DFT results

Q: What does PET-MAD-S 1.6 (machine-learned potential) give for $\mathrm{Al_{As}}$ (next to 3 Pd and 6 Y) in YPdAs [No. 157] (1 in 9)?
A: The ΔE$_{sub}$ is 1.8 eV.

Task: estimate the r²SCAN result for Bi substituting for Si in AlSiCN [P3m1] (1 in 18).
Answer: ΔE$_{sub}$ 7.2 eV

Q: What does GAM give for Cd substituting for Ga in Ti4GaN2 [Cmcm] (1 in 6) (remark: doubtful: it includes the strain energy of another functional's geometry)?
A: The ΔE$_{sub}$ is 2.2 eV.

Task: estimate the r²SCAN result for Te substituting for Se in CsCo2Se2 [I4/mmm] (1 in 10) (remark: doubtful).
Answer: ΔE$_{sub}$ 0.6 eV